Simulation summary

TiNbZn2 (P4/mmm) was studied in r²SCAN, where its atomic volume equals 15.5 Å3/atom.